DFT results

Compound & Space group & Method & Average volume per atom [Å³ per atom] \\
\hline
Ca2Tl5Bi & I4/mmm, no. 139 & r²SCAN & 28.9 \\